{"compound": "monoclinic HfO2(001) on amorphous SiO2", "system": "Hf atom (bonded to 7 O at 2.04 to 2.21 Å; 3.4 Å from the defect's centre; 4.1 Å into the monoclinic HfO2 from the interface) at interstitial H (charge +1; 4.8 Å into the monoclinic HfO2 from the interface) in a stack", "method": "r2SCAN ΔSCF on HSE06 geometries", "remark": "atoms' shifts narrowly missed their lab check; one small model of the interface; the frozen core made Hf's shifts 21% too large in test molecules", "core-level Hf 4f binding-energy shift (relative to the mean line inside the monoclinic HfO2 without the defect) [eV]": 0.18}
{"compound": "antipolar o-Hf0.5Zr0.5O2 (Pbca) with Ti substituted at 6.25% of the cation sites", "system": "epitaxial constraint: polar phase (111), biaxial strain -2%, orientation of lowest energy for this phase, 1 SQS, Hf15Zr15Ti2O64", "method": "r2SCAN+rVV10", "remark": "not checked against measurements", "energy relative to the polar Pca21 film [meV per formula unit]": -23.4}
{"compound": "the aqueous cleavage of the Ti-O bond of Ti(OH)3-OSi(OH)3 (a cluster model of a silicate of Ti) by HCl", "system": "3 further explicit waters, etchant at 1 mol/L, its parts already together, a path on which the metal first binds the new group", "method": "ωB97M-V/SMD//B3LYP-D4", "remark": "this method missed its lab check; includes the metal's uptake of water; the metal may hold too few waters; forms with a further bridge, which can be much lower, were left out", "Gibbs energy of the reactant complex relative to the separated reactants (25 °C) [kJ/mol]": -19.6, "Gibbs energy of the first transition state relative to the separated reactants (Ti-Cl forms, 25 °C) [kJ/mol]": -15.9, "Gibbs energy of the first intermediate relative to the separated reactants (with the bond whole and a new group other than water on the metal, 25 °C) [kJ/mol]": -23.9, "Gibbs energy of the second transition state relative to the separated reactants (H transfer, 25 °C) [kJ/mol]": 7.8, "Gibbs energy of the second intermediate relative to the separated reactants (with the bond whole and a new group other than water on the metal, 25 °C) [kJ/mol]": 1.5, "Gibbs energy of the third transition state relative to the separated reactants (Ti-O breaks, 25 °C) [kJ/mol]": 18.2}
{"compound": "wurtzite AlN", "space_group": "P63mc", "system": "Cl on N's site, charge +1, spin 1/2, about Cs symmetry, nucleus: N with 4 Al at 1.85 to 1.93 Å, 1.85 Å from the atom with the most spin, mean of 2 alike", "method": "r2SCAN on HSE06 geometries", "quadrupole coupling eQVzz/h of ¹⁴N [MHz]": -0.24, "net spin on the atom (in its Voronoi cell) [electrons]": 0.057}
{"compound": "Si–N bond cleavage by aqueous H2PO4⁻ in the silicon nitride cluster model Si(NH2)3-NHSiH3", "system": "3 added explicit waters, c(etchant) = 1 mol/L, along the associative path", "method": "PBE0-D3(BJ)/SMD//B3LYP-D4", "remark": "this method missed its lab check; probably overstates the barrier, as another protonated group would leave first; ωB97M-V's Si-N barriers are far below those from measured etch rates", "Gibbs energy barrier at 25 °C (largest rise from the reactants or any minimum reached first, even off the path) [kJ/mol]": 48.0, "log10 of the Eyring rate per bond in s⁻¹ (25 °C, 1 mol/L of etchant)": 4.4}
{"compound": "amorphous In-Ga-Zn-O (In:Ga:Zn = 3:1:1)", "system": "O atom (bonded to 2 In and 1 Zn at 1.92 to 2.10 Å), defect-free, melt-quenched sample 4", "method": "LAK on r2SCAN geometries", "remark": "such values missed their lab check; a learned potential made the glass", "quadrupole coupling C_Q of ¹⁷O [MHz]": 3.98}
{"compound": "ZnInGaO4", "space_group": "R3m", "system": "Sr on the In site (SrIn)", "method": "DD-RSH-CAM", "remark": "a lower state may be missing; the carriers may be the host's own; a charge may not be stable; the host's gap may be too wide; this method missed its lab check", "transition level above valence band (+1/0) [eV]": 0.61, "transition level below conduction band (+1/0) [eV]": 3.86}
{"compound": "an isolated pair of neutral Ca and Ni atoms", "system": "lowest electronic state found, relative to the separate atoms", "method": "scalar-relativistic r2SCAN", "remark": "not checked against measurements", "interaction energy (1.8 Å apart) [eV]": -1.285, "interaction energy (2 Å apart) [eV]": -1.723}